Po2SO3 in Pn-3m by rSCAN (remark: doubtful: it includes the strain energy of another functional's geometry) → energy of mixing from PoO2 and PoS2 in the Fm-3m structure 393.6 meV/atom